GeSi2N4 (P21/m, No. 11), (0 1 0) slab, 4.5 Å film | PET-MAD-S 1.6 (machine-learned potential) | surface energy γ 2.84 J/m^2